DFT results

Formula  Space group  Case  Functional  Remark  Result
conversion of Ir(acac)(CO)2 to IrH(acac)I(CO)2 by vapor-phase oxidative addition of HI  -  acac: acetylacetonate  ωB97X-D3(BJ)  the path may end in a higher isomer of the product  Hirshfeld charge at the Ir center of the product 0.21 e
amorphous 2:2:1 indium-gallium-zinc oxide  -  In atom (bonded to 6 O at 2.05 to 2.46 Å), defect-free, quenched sample 2  HSE06 on r2SCAN geometries  such values missed their lab check, which had only other elements; a learned potential made the glass  ¹¹⁵In C_Q 315 MHz
tetragonal (P42/nmc) phase of Hf0.5Zr0.5O2 doped with Ga on 12.5% of cation sites, with 3.12% of the O sites vacant for charge compensation  -  clamped to the polar phase's (111) plane at -2% biaxial strain, in its own lowest orientation, one quasi-random Hf14Zr14Ga4O62 cell  HSE06 on r2SCAN+rVV10 geometries  not checked against measurements; the tetragonal cell is distorted, and is tetragonal only on average  calculated band gap (counting any defect levels) 5.47 eV
perovskite-type SrHfO3 in which scandium replaces 1 of the hafnium atoms and fluorine replaces 1 of the oxygen atoms in 8 formula units  -  lowest arrangement found, stress-free, space group P1, pseudocubic axes a ≤ b ≤ c, single domain at 0 K and fixed strain  DFT (PBEsol)  the same calculation in r2SCAN+rVV10 missed its lab check  smallest principal static dielectric constant ε_s,min 25.0; intermediate principal static relative permittivity 28.5; ε_static (largest eigenvalue) 29.7
O vacancy near the SiO2/Si0.75Ge0.25(001) interface, with Si0.75Ge0.25 strained to Si  -  0.9 Å into the Si0.75Ge0.25 from interface 1, total charge 0, reaction: Si-Si + H2 → Si-H + H-Si  RPBE  one path at one site in one model; not checked against measurements  relative energy of the transition state (zero: separated neutral site and H2 gas molecule) 1.95 eV; final-state energy on the reaction path, measured from the unreacted neutral site and isolated H2 0.20 eV
gas-phase electron-impact dissociative ionization MoF5Cl + e⁻ → F⁺ + MoF4Cl + 2e⁻  -  -  r2SCAN-D4//ωB97X-D3(BJ)  not checked against measurements  0 K thermochemical threshold energy 21.39 eV
gas-phase reaction BHCl2 → BCl2 + H  -  -  a collision-limit estimate on r2SCAN-D4//PBE0-D3(BJ)  not checked against measurements  log₁₀ of the upper-bound high-pressure-limit rate coefficient in s⁻¹ at 200 °C -29.0; log₁₀ of the upper-bound high-pressure-limit rate coefficient in s⁻¹ at 300 °C -21.0; log₁₀ of the upper-bound high-pressure-limit rate coefficient in s⁻¹ at 400 °C -15.4
the gas-phase dissociative electron attachment e⁻ + TiCp(OH) → TiCp⁻ + OH  -  -  B2GP-PLYP-D3(BJ)//ωB97X-D3(BJ)  not checked against measurements; a ground state's spin is unsure  0 K thermochemical threshold energy 5.09 eV
hydroxylated m-HfO2(-111) slab with 2.3 singly coordinated and 2.3 bridge-bonded OH groups per nm² of surface  -  surface O atom (bonded to 3 Hf, and to Mo of the adsorbate; 1.2 Å below the adsorbate-free surface's top heavy atom) beside the adsorbed product of the step O-MoF5* + H2O → O-MoF4(OH)* + HF (earlier: MoF6 binds at O-H and loses F as HF), coverage 0.76 per nm²  r2SCAN+rVV10  the product may have lower forms  smallest bond length d(O–Hf) 2.24 Å; O-Hf bond length (max) 2.28 Å; O–Mo bond length to the adsorbate 2.03 Å
MgO  Fm-3m  Cd on Mg's site, in its lowest form at each charge  hybrid DFT (HSE06)  not checked against measurements  relaxation volume in charge state 0 8.9 Å^3; formation energy sensitivity to equibiaxial tensile strain in the (001) plane for the defect with charge 0, ∂E_form/∂ε -126 meV/%; strain derivative of the defect formation energy under uniaxial tension along [110], charge state 0 -60 meV/%
aluminum oxide Al2O3  No. 167  corundum-type structure, in compression along [0001], other stresses relaxed  DFT (r2SCAN)  -  ε_trans (⊥ load, ⊥ [2-1-10]) at ε_axial = −12% 2.9 %; ε_trans (⊥ load, ⊥ [2-1-10]) at ε_axial = −14% 3.5 %; ε_trans (⊥ load, ⊥ [2-1-10]) at ε_axial = −16% 4.2 %; ε_trans (⊥ load, ⊥ [2-1-10]) at ε_axial = −18% 4.8 %; ε_trans (⊥ load, ⊥ [2-1-10]) at ε_axial = −20% 5.6 %; ε_trans (⊥ load, ⊥ [2-1-10]) at ε_axial = −22% 6.4 %
amorphous GaZnO_x (Ga/Zn = 1/1)  -  O atom (bonded to 2 Ga and 1 Zn at 1.85 to 1.99 Å), defect-free, quenched sample 1  LAK on r2SCAN geometries  such values missed their lab check; a learned potential made the glass  C_Q(¹⁷O) -4.74 MHz
dissociation of an isolated SiH4 molecule into SiH3 and H⁻ upon capture of a free electron  -  -  CCSD(T)//ωB97X-D3(BJ)  not checked against measurements  0 K thermochemical threshold energy 3.17 eV
gas-phase reaction Si(CH3)3(N(CH3)2) + Si(NH2)(OSiH3)3 → Si(CH3)3(NHSi(OSiH3)3) + HN(CH3)2  -  second reactant: a molecular model of an amino group on oxide; surface modeled: silicon oxynitride  r2SCAN-D4//ωB97X-D3(BJ)  not checked against measurements  Δ_rH(298 K) -21.2 kJ/mol
gas-phase dissociative ionization e⁻ + BBr3(py) → BBr3⁺ + pyridine + 2 e⁻  -  py: pyridine  r2SCAN-D4//ωB97X-D3(BJ)  not checked against measurements  0 K thermochemical threshold energy 11.34 eV
gas-phase electron–SbCl3(OH2) collision process yielding the SbCl2(OH2)⁺ fragment ion, a neutral Cl atom and 2 free electrons  -  -  B2GP-PLYP-D3(BJ)//ωB97X-D3(BJ)  not checked against measurements  0 K thermochemical threshold energy 10.51 eV
gas-phase ion-pair formation e⁻ + Zn(Me-amd) → Zn⁺ + Me-amd⁻ + e⁻  -  Me-amd: N,N'-dimethylacetamidinato  r2SCAN-D4//ωB97X-D3(BJ)  not checked against measurements  0 K thermochemical threshold energy 9.10 eV
the aqueous reaction SiF2(SiH3)2 + H2O → SiF2(OH)(SiH3) + SiH4  -  undissociated molecules at 1 mol/L in pure water, no explicit solvent  PBE0-D3(BJ)/SMD//B3LYP-D4  checked against only a few measurements  ΔG of reaction (25 °C) -112.8 kJ/mol
AlN (wurtzite), Mg content 12.5% and Hf content 12.5% of cation sites  -  stress-free, one quasi-random Al36Mg6Hf6N48 cell  r2SCAN+rVV10  -  mean Born effective charge of aluminum at right angles to the c axis 2.59 e; average Born effective charge of Al along the c axis 2.74 e; mean Born effective charge of hafnium at right angles to the c axis 3.50 e; average Born effective charge of Hf along the c axis 4.03 e; mean Born effective charge of magnesium at right angles to the c axis 1.82 e; average Born effective charge of Mg along the c axis 2.03 e
process Zn(OAc)2(g) + e⁻ → Zn(OAc)(g) + OAc⁺(g, rearranged) + 2e⁻  -  -  r2SCAN-D4//ωB97X-D3(BJ)  not checked against measurements  0 K thermochemical threshold energy 12.11 eV
a Si dangling bond (backed by two O and one Si) near the interface of SiO2 on Si(110)  -  1.4 Å into the amorphous SiO2 from interface 1, total charge 0, reaction: Si-H + HF → Si-F + H2  r2SCAN+rVV10  one path at one site in one model; not checked against measurements  E_a,fwd 1.45 eV
single Al atom on unsupported single-vacancy (SV) graphene, one C removed and the 3 vacancy-edge atoms exchanged for N  -  -  RPBE on r2SCAN+rVV10 geometries  the same calculation in r2SCAN+rVV10 missed its lab check  binding energy at the global-minimum site with respect to the free atom, positive if bound 4.78 eV; energy at the penetration transition state, referenced to the free atom -2.71 eV; most favourable site energy, adatom on the perfect sheet taken as zero -4.13 eV; energy at the top of the pass-through path measured from the adatom state on the pristine monolayer -2.06 eV
CH3CH(C)NC(CH3)N on the (0001) surface of cobalt  -  -  rev-vdW-DF2  -  smallest bond length between C of the adsorbate and Co of the surface 1.85 Å; smallest bond length between N of the adsorbate and Co of the surface 1.85 Å; r_max(C–C), adsorbate-internal bonds 1.54 Å; largest C-N bond length inside the adsorbate 1.46 Å
TiN(111) slab with F adatoms filling all the positions that would continue the N sublattice  -  reaction F* + aniline → NHPh* + HF, 0.93 nm² cell  optB88-vdW//r2SCAN+rVV10  r2SCAN+rVV10 missed its lab check on barriers  transition-state energy relative to the adsorbed state 2.48 eV; transition-state level, with the zero of energy at the separated reactants 1.83 eV
surface step CH3C(CH2)CC(CH2)CH3* + O* → CH3C(CH)CC(CH2)CH3* + OH* on the (10-11) face of ruthenium  -  -  rev-vdW-DF2  -  C-H separation at the saddle point for the dissociating bond 1.45 Å; H-O separation at the saddle point for the nascent bond 1.28 Å; ν‡ (magnitude of the imaginary frequency, fixed slab) 1515 1/cm; net atomic Bader charges summed over the adsorbate in the transition state -1.38 e; zero-point energy correction to the forward activation energy -0.13 eV
SiH2I adsorbed on Si-terminated PtSi(011) (axes b < a < c) precovered with 3.8 CH2CHCH2 per nm²  -  1.58 nm² cell  rev-vdW-DF2  this method missed its lab check on clean surfaces  E_form (ref. SiH4(g), HI(g), H2(g)) -1.30 eV; ΔE_ads relative to the clean surface (positive = weaker adsorption) 0.49 eV
Cl substituting for Al at the metastable form of the Σ5 (310)[001] symmetric tilt grain boundary in θ-CuAl2  -  one solute atom per 0.91 nm²  DFT (r2SCAN)  not checked against measurements; a lower structure may exist  Rice-Wang embrittlement energy per solute atom, signed negative for embrittlers and positive for cohesion enhancers, solute at its lowest-energy site on either fracture surface -1.46 eV; change in work of separation per unit area (solute at its most stable site on either fracture surface) -0.26 J m⁻²; surface segregation energy from a substitutional site in bulk CuAl2, solute at its most stable site on either fracture surface (negative if bound) -3.33 eV
the aqueous cleavage of the Al-F bond of AlF2(H2O)3-F by F⁻  -  3 further explicit waters, etchant at 1 mol/L, a path on which the metal first binds the new group  LC-ωPBE-D3(BJ)/SMD//B3LYP-D4  this method missed its lab check  Gibbs free energy of the reactant complex relative to the separated reactants at 25 °C -0.6 kJ/mol; ΔG‡(TS1) vs. separated reactants (Al–F formation, 25 °C) 28.8 kJ/mol; Gibbs free energy of the intermediate (bond intact, new non-water ligand on the metal) relative to the separated reactants at 25 °C -14.1 kJ/mol; Gibbs free energy change ΔG on going from the separated reactants to the second TS (Al–F scission) at 25 °C 28.3 kJ/mol; Gibbs free energy change from the separated reactants to the product complex at 25 °C 0.3 kJ/mol
gaseous GeOF2  -  name: difluorooxogermanium  ωB97X-D3(BJ)  -  q_Hirshfeld(Ge) 0.79 e; q_Hirshfeld(O) -0.40 e; Hirshfeld (stockholder) charge of each F atom -0.19 e
one copper atom adsorbed on the bare (001) face of β-phase Mo2N  -  -  rev-vdW-DF2  -  d_TS(ad–Mo), shortest, lowest-barrier hop 2.42 Å; Δz from the clean surface's topmost atom, at the saddle point of the hop with the lowest activation energy 2.06 Å; q_Bader at the saddle point of the easiest hop -0.18 e; absolute Hirshfeld spin moment of the adatom at the saddle point of the easiest hop 0.00 Bohr magnetons
wurtzite Al0.67Sc0.33N with Hf on 6.25% of the cation sites and compensating vacancies on 2.08% of the cation sites  -  stress-free, one quasi-random Al28Sc16Hf3N48 cell, single domain  DFT (PBEsol)  the same calculation in r2SCAN+rVV10 missed its lab check  piezoelectric charge coefficient (d33) 40.4 pm/V; piezoelectric charge coefficient (d31) -14.0 pm/V; piezoelectric charge coefficient (d15) -2.0 pm/V; piezoelectric strain coefficient d33,f of a laterally clamped film, along c 18.08 pm/V
β-MoB2  No. 166  -  optB88-vdW//rev-vdW-DF2  not checked against measurements  Δ_fG at T = 200 °C within the harmonic approximation -0.411 eV atom⁻¹; Δ_fG at T = 300 °C within the harmonic approximation -0.411 eV atom⁻¹; Δ_fG at T = 400 °C within the harmonic approximation -0.411 eV atom⁻¹